DFT results

* CsLiPbSe2 in No. 12, (110) surface plane, 8.6 Å thick layer: DFT-PBEsol specific surface energy 0.25 J m⁻²
* IrCoGa2 in No. 123, (110) surface plane, 4.2 Å thick layer: r2SCAN+rVV10 density of states within about 0.2 eV of the Fermi energy 0.517 states/eV per atom, spin polarisation near the Fermi level -6.66 %, largest single-site spin moment (m_max) 1.647 μ_B
* WFePt2 in No. 139, (100) surface plane, 3.8 Å thick layer: DFT-r2SCAN vacuum work function 5.08 eV
* PtZnIn in No. 216, (110) surface plane, 10.9 Å thick layer: DFT-PBEsol specific surface energy 1.03 J m⁻²
* Nb6WPt in I4/mmm: PET-OMAD-S (machine-learned potential) bulk modulus B 182 GPa
* SrY4In5 in No. 123, (101) surface plane, 11.1 Å thick layer: DFT-HSE06 computed band gap 0.00 eV
* SrCaTi2O6 in No. 121, (100) surface plane, 5.4 Å thick layer: LDA+U (remark: doubtful: it includes the strain energy of another functional's geometry) specific surface energy 1.29 J m⁻²
* LaPdP in P63/mmc, (11-20) surface, 6.3 Å film: HISS (remark: doubtful: it includes the strain energy of another functional's geometry) specific surface energy 1.37 J m⁻²